compound, symmetry, system, theory, remark, result
baddeleyite (ZrO2), -, "Mg-Ti pair (Mg_Zr–Ti_Zr), ground-state structure at each charge state q", hybrid DFT (HSE06), not checked against measurements, "relaxation volume in charge state -2 with the Fermi level at the valence band maximum -4.2 Å^3; relaxation volume at charge -2, Fermi level at the bottom of the conduction band -3.1 Å^3; ∂E^f/∂ε_biax, (001) plane, tensile ε > 0, q = -2, E_F = VBM 37 meV/%; strain coefficient of the formation energy for uniaxial stress along [100], tension positive, charge state q = -2, E_F = VBM -46 meV/%"
Al2O3 on InGa3Zn2O8 (both amorphous), -, Al atom (bonded to 5 O at 1.79 to 2.12 Å; bonded to the added O; 2.7 Å into the amorphous Al2O3 from the interface) at interstitial O (charge 0; 2.9 Å into the amorphous Al2O3 from the interface) in a stack, r2SCAN ΔSCF on HSE06 geometries, atoms' shifts narrowly missed their lab check; one small model of the interface; includes a wider rearrangement of the stack; the frozen core made Al's shifts 12% off in test molecules, aluminum 2p binding energy minus its average over the interior of the amorphous Al2O3 lacking the defect -0.07 eV
4H-SiC, P63mc, "S on C's site next to interstitial N, 4H polytype, charge 0, spin 1/2, on the hexagonal site of C, about C1 symmetry, nucleus: N with 1 S at 1.59 Å and 2 Si at 1.71 to 1.73 Å, part of the defect, 3.07 Å from the atom with the most spin", hybrid DFT (HSE06), this charge is never the stable one, a_iso(¹⁴N) 0.55 MHz; axial part b of the ¹⁴N hyperfine interaction (A∥ = a_iso + 2b) 0.07 MHz; ∫(ρ↑ − ρ↓) dV over the atom's Voronoi cell 0.001 electrons; p-orbital spin population in the atom's PAW sphere -0.001 electrons
OH-terminated α-cristobalite SiO2(101) with 4.9 OH nm⁻² as single silanols, -, "reaction O-SiMe2(OMe)* + H2O → O-SiMe2(OH)* + MeOH (co-reactant's ligand exchange; following O-H* + SiMe2(OMe)2 → O-SiMe2(OMe)* + MeOH; the grafted Si is bonded to one O of the surface), computational cell spanning 1.63 nm^2", HSE06-D3(BJ)//r2SCAN+rVV10, r2SCAN+rVV10 missed its lab check on barriers; a higher saddle may lie on the way, activation energy from the adsorbed state 1.43 eV; TS energy relative to isolated reactants 0.65 eV; reverse energy barrier from the product state before desorption 1.50 eV